Simulation summary

Formula & Space group & System & Method & Remark & Result \\
\hline
zinc-blende ZnO & - & sheared by +3.38% between the [001] and [110] axes & PBEsol & - & energy relative to the unstrained cell 2.692 meV/atom; shear stress 2.159 GPa \\
B2NP & P-4m2 & biaxially strained by -3% in the (110) plane & PET-OMat-S (machine-learned potential) & - & energy relative to the unstrained cell 27.21 meV/atom; mean in-plane stress, positive in tension -17.56 GPa \\
VCrIr3Mn3 & P-6m2 & uniaxial strain ε = -1% along [11-20] & SevenNet-l3i5 (machine-learned potential) & - & energy relative to the unstrained cell 0.524 meV/atom; uniaxial stress, positive in tension -1.371 GPa \\
rutile tin dioxide & - & biaxially strained by +0.75% in the (100) plane & PET-MAD-S 1.6 (machine-learned potential) & - & energy relative to the unstrained cell 1.306 meV/atom; mean in-plane stress, positive in tension 2.226 GPa \\
L12-ordered Au3Cu & - & sheared by +3.6% between the [110] and [001] axes & r2SCAN & - & energy relative to the unstrained cell 1.890 meV/atom; shear stress 1.214 GPa \\
RaMgPH & P3m1 & biaxially strained by -0.5% in the (0001) plane & rVV10+SOC & - & energy relative to the unstrained cell 0.348 meV/atom; mean in-plane stress, positive in tension -0.515 GPa \\
SnB2TiS6 & R-3 & (0001) biaxial strain, ε∥ = +1%, ε⊥ = 0 & LDA & - & energy relative to the unstrained cell 1.589 meV/atom; mean in-plane stress, positive in tension 1.683 GPa \\
cadmium diphosphide (CdP2) & Pna21 & uniaxial strain ε = -1% along [010] & PET-OMat-S+D3(BJ) (machine-learned potential) & - & energy relative to the unstrained cell 0.376 meV/atom; uniaxial stress, positive in tension -0.525 GPa \\
Ba4CaTe5 & I4/mmm & +0.8% biaxial strain in the (110) plane & PBEsol & - & energy relative to the unstrained cell 1.348 meV/atom; mean in-plane stress, positive in tension 0.661 GPa \\
Ba2V2Se2OF2 & I4/mmm & uniaxial strain ε = +1.5% along [100] & AM05 & not the ground state; doubtful & energy relative to the unstrained cell 1.560 meV/atom; uniaxial stress, positive in tension 1.623 GPa \\
Ta3NbCo4Ge4 & P-43m & +1% uniaxial strain along [110], other dimensions held & rVV10 & - & energy relative to the unstrained cell 1.506 meV/atom; uniaxial stress, positive in tension 2.994 GPa \\
Na3Ag2AuF6 & C2/m & biaxially strained by +0.8% in the (001) plane & MS-PBEl & - & energy relative to the unstrained cell 0.043 meV/atom; mean in-plane stress, positive in tension 0.319 GPa \\
ordered InTe0.5S0.5 & Pmn21 & uniaxial strain ε = +1% along [001] & PET-OMat-S (machine-learned potential) & - & energy relative to the unstrained cell 0.494 meV/atom; uniaxial stress, positive in tension 0.545 GPa \\
Y4Se3SCl4 & Fmm2 & sheared by +0.75% between the [100] and [001] axes & r2SCAN+D3(BJ) & - & energy relative to the unstrained cell 0.035 meV/atom; shear stress 0.056 GPa \\
ordered Ga0.5Al0.5P & P-4m2 & biaxially strained by -0.8% in the (110) plane & PBEsol & - & energy relative to the unstrained cell 1.163 meV/atom; mean in-plane stress, positive in tension -1.096 GPa \\
ScAlCO & P63mc & uniaxial strain ε = +1.6% along [1-100] & r2SCAN & - & energy relative to the unstrained cell 2.812 meV/atom; uniaxial stress, positive in tension 4.971 GPa \\
ZrTe2S6 & C2/m & -3% biaxial strain in the (001) plane, other dimensions held & r2SCAN+D3(BJ) & - & energy relative to the unstrained cell 12.57 meV/atom; mean in-plane stress, positive in tension -2.994 GPa \\
M-yttrium tantalate & C2/c & uniaxial strain ε = +2% along [100] & r2SCAN+SOC & - & energy relative to the unstrained cell 2.681 meV/atom; uniaxial stress, positive in tension 3.291 GPa \\
ordered CdS0.4Se0.6 & R3m & biaxially strained by -1% in the (0001) plane & r2SCAN & - & energy relative to the unstrained cell 1.538 meV/atom; mean in-plane stress, positive in tension -0.907 GPa \\
zinc-blende Si0.5Ge0.5 & - & ε = +2.25% along [110], all other strain components zero & Tersoff (force field) & - & energy relative to the unstrained cell 5.580 meV/atom; uniaxial stress, positive in tension 3.688 GPa \\
TiSnPtS6 & P3m1 & sheared by +1.8% between the [1-100] and [11-20] axes & rVV10 & doubtful: the cells may differ in a second way, such as a distortion that only some of them made, so their differences needn't come from the stated change & energy relative to the unstrained cell 0.902 meV/atom \\
Ba2BiTaO6 & R-3 & biaxially strained by +1% in the (10-10) plane & PET-OMat-S (machine-learned potential) & - & energy relative to the unstrained cell -0.174 meV/atom; mean in-plane stress, positive in tension 1.006 GPa \\
ordered Cd0.5Hg0.25Zn0.25Te & P3m1 & sheared by +6.75% between the [0001] and [11-20] axes & r2SCAN & - & energy relative to the unstrained cell 6.066 meV/atom; shear stress 0.852 GPa \\
Sb2Se2Te & R3m & +2.4% uniaxial strain along [1-100], other dimensions held & LDA & - & energy relative to the unstrained cell 4.386 meV/atom; uniaxial stress, positive in tension 2.173 GPa \\
Li2Ga2S3Se & C2 & +6.75% shear strain between [001] and [010] & SevenNet-0 (machine-learned potential) & - & energy relative to the unstrained cell 6.310 meV/atom; shear stress 1.403 GPa \\
B19 TiAu martensite & - & (001) biaxial strain, ε∥ = +1.5%, ε⊥ = 0 & PET-OMat-S (machine-learned potential) & - & energy relative to the unstrained cell 6.527 meV/atom; mean in-plane stress, positive in tension 3.961 GPa \\
lead(II) oxide (PbO) & Imm2 & biaxially strained by -0.8% in the (001) plane & TPSS & - & energy relative to the unstrained cell 0.587 meV/atom; mean in-plane stress, positive in tension -0.629 GPa \\
FrK2F3 & P-3m1 & uniaxial strain ε = +2.4% along [0001] & PBEsol & - & energy relative to the unstrained cell 1.213 meV/atom; uniaxial stress, positive in tension 0.770 GPa \\
RbKSb2S4 & C2 & +0.8% biaxial strain in the (001) plane & r2SCAN+SOC & - & energy relative to the unstrained cell 0.389 meV/atom; mean in-plane stress, positive in tension 0.244 GPa \\
AlBN2 & Pm & uniaxial strain ε = +1% along [100] & rVV10 & - & energy relative to the unstrained cell 0.665 meV/atom; uniaxial stress, positive in tension 2.147 GPa \\
lithium fluoride (LiF) & - & biaxially strained by -0.8% in the (110) plane & PBEsol & - & energy relative to the unstrained cell 0.890 meV/atom; mean in-plane stress, positive in tension -1.394 GPa \\
CuAl2-type Ta2Ni & - & biaxially strained by -2% in the (100) plane & EAM (force field) & - & energy relative to the unstrained cell 5.596 meV/atom; mean in-plane stress, positive in tension -2.932 GPa \\